| Formula | Space group | System | Functional | Remark | Result |
|---|---|---|---|---|---|
| Y2Au2Zn2Hg | No. 12 | - | HSE12 | - | mean atomic volume 20.7 Å^3/atom |
| BaMgBiF | No. 129 | (100)-oriented surface, 13.9 Å film | LDA | - | EA 2.69 eV |
| Hf2Ru6C | No. 225 | - | MS-B86bl | - | DOS near EF (about ±0.4 eV) 0.942 states/eV per atom |
| TiTaMoIr | - | thin film exposing the (110) face, about 9 Å thick, with Rh for the outermost Ir | HISS+SOC | - | work function Φ 4.67 eV |
| Ca2YZn3 | No. 123 | (110)-oriented surface, 5.0 Å film | r²SCAN | - | work function Φ 3.08 eV |
| Fe5Si2Ge | No. 139 | - | MACE-MPA-0 (machine-learned potential) | - | bulk modulus B0 221 GPa |
| CdAt2 | No. 12 | - | rVV10 | - | conduction-band effective mass 0.10 m_e |
| IrNi5 | No. 189 | (10-10)-oriented surface, 15.0 Å film | GGA-PBEsol | - | surface formation energy 2.50 J/m^2 |
| Nb14WZn | No. 123 | neutral Zn antisite on the Nb site (site 2 of 5), 32-atom cell, from the pure elements | r2SCAN+SOC | doubtful: it includes the strain energy of another functional's geometry | formation energy -0.17 eV |
| ZrMnGe2 | P4/nmm | (100) surface, 11.2 Å film | GGA-PBEsol | - | DOS near EF (about ±0.2 eV) 0.557 states/eV per atom; max. atomic spin moment ms 2.713 μB |
| NpO2 | Fm-3m | (110) surface, 9.4 Å film | r²SCAN | - | max. atomic spin moment ms 2.693 μB |
| Cs2AcYTe4 | No. 44 | - | r²SCAN | - | crystallographic density Dx 5.246 g/cm3; average nearest-neighbor distance ⟨dNN⟩ 3.344 Å; cell parameter a 4.719 Å; cell length b 35.77 Å; c-axis lattice parameter 8.191 Å; mean separation ⟨d⟩ between actinium and its 6 closest neighbors 3.330 Å |
| CaRhAl5 | P4/mmm | Pb substituting for Al (12-fold site), 1 in 20 | GGA-PBEsol | - | substitution energy 0.07 eV |
| K3Na3Nb8P5O35 | No. 155 | - | SevenNet-l3i5 (machine-learned potential) | - | formation energy from the elements -2.46 eV atom⁻¹ |
| LaFe2Si | No. 166 | (11-20)-oriented surface, 4.0 Å film | PBEsol+SOC | doubtful: it includes the strain energy of another functional's geometry | surface formation energy 1.79 J/m^2 |
| Cs2As3 | No. 69 | Sn incorporated on the As sublattice (site 2 of 2), 1 in 18 | SevenNet-l3i5 (machine-learned potential) | - | substitution energy 0.50 eV |